Q: What does r²SCAN+rVV10//rev-vdW-DF2 give for the reaction Ir(MeCp)(cod)* → Ir(MeCp)* + cod* on Ir(111) precovered with 0.6 (MeCp) per nm² (1.61 nm² cell, cod: 1,5-cyclooctadiene) (remark: the same calculation in rev-vdW-DF2 missed its lab check on clean surfaces' barriers; DFT didn't follow the whole path; it binds differently on the clean surface; the clean surface's value is doubtful)?
A: The energy of the transition state less that on the clean surface, both relative to the gas is 0.36 eV.

Task: estimate the r²SCAN+rVV10//rev-vdW-DF2 result for the reaction Rh(acac)(cod)* → Rh(acac)* + cod* on Rh(111) precovered with 5.7 CO per nm² (1.57 nm² cell, acac: acetylacetonate, cod: 1,5-cyclooctadiene) (remark: the same calculation in rev-vdW-DF2 missed its lab check on clean surfaces' barriers; the clean surface's value is doubtful; only an estimate, as no saddle converged; the slab's lower magnetic state isn't used; it binds differently on the clean surface).
Answer: energy of the transition state less that on the clean surface, both relative to the gas 0.76 eV

Q: What does r²SCAN+rVV10//rev-vdW-DF2 give for the reaction Ru(EtCp)(dmpd)* → Ru(EtCp)* + dmpd* on Ru(10-15) precovered with 5.9 CO per nm² (1.69 nm² cell, dmpd: 2,4-dimethylpentadienyl) (remark: the same calculation in rev-vdW-DF2 missed its lab check on clean surfaces' barriers; the barrier may be too high, as the path starts above the reactants' lowest state; the clean surface was searched harder than the layer; only an estimate, as no saddle converged)?
A: The energy of the transition state less that on the clean surface, both relative to the gas is 0.64 eV.

Q: What does r²SCAN+rVV10//rev-vdW-DF2 give for MoCl5* dissociation to MoCl4* + Cl* on Al/Mo(110) with 14.3 Al atoms/nm² (supercell area of 1.12 nm²) (remark: the same calculation in rev-vdW-DF2 missed its lab check on clean surfaces' barriers; the clean surface's value is doubtful)?
A: The energy of the transition state less that on the clean surface, both relative to the gas is 2.09 eV.

Q: What does r²SCAN+rVV10//rev-vdW-DF2 give for the reaction Pt(CH3)3(Cp)* → Pt(CH3)3* + (Cp)* on Si-terminated PtSi(011) (axes b < a < c) precovered with 5.7 Cl per nm² (supercell area of 1.58 nm²) (remark: the same calculation in rev-vdW-DF2 missed its lab check on clean surfaces' barriers; the surface itself rearranges; the layer rearranges into a higher form than its reference, and a lower one may exist; the clean surface's value is doubtful; DFT didn't follow the whole path; it binds differently on the clean surface)?
A: The energy of the transition state less that on the clean surface, both relative to the gas is 0.96 eV.

Q: What does r²SCAN+rVV10//rev-vdW-DF2 give for surface reaction SiH3CH3* → CH3* + SiH3* over Si-terminated tetragonal MoSi2(112) pre-covered by 19.4 Mo atoms per square nanometre (supercell area of 1.24 nm²) (remark: the same calculation in rev-vdW-DF2 missed its lab check on clean surfaces' barriers; the clean surface was searched harder than the layer; it binds differently on the clean surface)?
A: The energy of the transition state less that on the clean surface, both relative to the gas is -2.98 eV.

Task: estimate the r²SCAN+rVV10//rev-vdW-DF2 result for the reaction AlH(CH3)2* → AlH(CH3)* + CH3* on Al-terminated Al3Ta(110) precovered with 8.6 CH3 per nm² (supercell area of 1.4 nm²) (remark: the same calculation in rev-vdW-DF2 missed its lab check on clean surfaces' barriers; the layer has a lower arrangement that the search missed; the surface itself rearranges; the layer rearranges into a higher form than its reference, and a lower one may exist; only an estimate, as no saddle converged; a reactant or product has no intact minimum; it binds differently on the clean surface).
Answer: energy of the transition state less that on the clean surface, both relative to the gas 1.28 eV

Task: estimate the rev-vdW-DF2 result for dissociation of adsorbed SiH2Cl2 into SiHCl2* and H* on Ni-terminated δ-Ni2Si(100) (lattice parameters b < a < c) bearing 13.4 Si atoms per nm² (supercell area of 1.05 nm²) (remark: this method missed its lab check on clean surfaces' barriers; the surface itself rearranges; it binds differently on the clean surface).
Answer: energy of the transition state less that on the clean surface, both relative to the gas 1.91 eV

Task: estimate the optB88-vdW//rev-vdW-DF2 result for the reaction SiHCl3* → SiHCl2* + Cl* on Si-terminated MnP-type RhSi(011) (axes b < a < c) precovered with 3.8 CH2CHCH2 per nm² (1.58 nm² cell) (remark: the same calculation in rev-vdW-DF2 missed its lab check on clean surfaces' barriers; the layer has a lower arrangement that the search missed; the layer rearranges into a higher form than its reference, and a lower one may exist; the clean surface's value is doubtful; the saddle is mainly another motion than the bond's breaking; it binds differently on the clean surface; further bonds break past the saddle).
Answer: energy of the transition state less that on the clean surface, both relative to the gas 0.15 eV

Q: What does rev-vdW-DF2 give for the decomposition of SiH3N(CH3)2* to SiH2N(CH3)2* + H* over silicon-terminated NiSi2(111) with preadsorbed chlorine (8.7 atoms/nm²) (supercell area of 1.15 nm²) (remark: this method missed its lab check on clean surfaces' barriers; the surface itself rearranges; the layer rearranges into a higher form than its reference, and a lower one may exist; it binds differently on the clean surface)?
A: The energy of the transition state less that on the clean surface, both relative to the gas is 1.61 eV.

Q: What does RPBE//rev-vdW-DF2 give for the reaction CoCp(CO)2* → Co(CO)2* + (Cp)* on Si-terminated CoSi2(111) precovered with 8.1 H per nm² (supercell area of 1.49 nm²) (remark: the layer has a lower arrangement that the search missed; DFT didn't follow the whole path; it binds differently on the clean surface; the clean surface's value is doubtful)?
A: The energy of the transition state less that on the clean surface, both relative to the gas is 0.04 eV.

Q: What does r²SCAN+rVV10//rev-vdW-DF2 give for the reaction Ni(Me-amd)2* → Ni(CH3NC(CH3)NCH2)(Me-amd)* + H* on Al/Ni-terminated NiAl(110) precovered with 12.2 Al per nm² (1.64 nm² cell, Me-amd: N,N'-dimethylacetamidinate) (remark: the same calculation in rev-vdW-DF2 missed its lab check on clean surfaces' barriers; the surface itself rearranges; the clean surface was searched harder than the layer; it binds differently on the clean surface)?
A: The energy of the transition state less that on the clean surface, both relative to the gas is -0.64 eV.